DFT results

Compound & System & Functional & Remark & Result \\
\hline
amorphous Ga-Zn oxide (Ga:Zn = 5:1) & O atom (neighbours Ga at 1.85 Å (which has 4 O), Ga at 1.85 Å (4 O), Ga at 1.89 Å (5 O)), defect-free, quenched sample 8, 1 eV broadening, energy scale calibrated to ZnO's measured peak & r²SCAN with a full core hole & such values missed their lab check; a learned potential made the glass & onset of the O K-edge absorption (where the cross-section reaches 0.25 Mb) 533.32 eV; centroid of the O K-edge absorption (over 528 to 548 eV) 539.01 eV; peak energy of the O K-edge absorption (1st of 3 peaks) 535.1 eV; peak energy of the O K-edge absorption (2nd of 3 peaks) 538.6 eV; peak energy of the O K-edge absorption (3rd of 3 peaks) 542.1 eV \\
a-GaZnO (Ga:Zn = 1:2) & Ga atom (bonded to 4 O; 3.85 Å from the defect) at an O vacancy holding two H (charge 0; as two H on metals; the missing O was bonded to 1 Ga and 3 Zn; nearest metals Ga at 1.8 Å, Zn at 2.1 Å, Zn at 2.2 Å, Zn at 3.1 Å and Zn at 3.2 Å) & LAK on r²SCAN geometries & such values missed their lab check; a learned potential made the glass; includes a lasting rearrangement of the glass & quadrupole coupling C_Q of ⁷¹Ga 9.4 MHz \\